Compound; Symmetry; System; Functional; Result
Mg3Cu2In; P4/mmm; +1.5% biaxial strain in the (001) plane; DFT (r2SCAN); "mass per unit volume 4.927 g/cm³; nearest-neighbor distance averaged over all atoms 2.778 Å; min. In–1NN distance 3.145 Å"
rhombohedral B₅As₂P₃; R3m; -; DFT (r2SCAN); "mass per unit volume 3.954 g/cm³; nearest-neighbor distance averaged over all atoms 1.984 Å; lattice parameter a 3.279 Å; c 40.16 Å; avg. NN distance at the B site (4 neighbors) 2.008 Å"
hexagonal LaHfAu₂Ga₂; P6̄m2; -; DFT (r2SCAN); "mass per unit volume 11.29 g/cm³; nearest-neighbor distance averaged over all atoms 2.762 Å; lattice parameter a 4.458 Å; c 7.273 Å; avg. NN distance at the La site (14 neighbors) 3.403 Å"
tetragonal Y₅LiS₈; I4̄; -; DFT (r2SCAN); "mass per unit volume 4.094 g/cm³; nearest-neighbor distance averaged over all atoms 2.720 Å; lattice parameter a 8.293 Å; c 8.351 Å; mean bond length at the Y site for 8-fold coordination 2.878 Å"